Task: estimate the rigid-ion Morse (force field) result for SnTi₃O₈ (No. 71).
Answer: ΔE_mix vs. P42/mnm SnO₂ and P42/mnm TiO₂ 6.838 meV atom⁻¹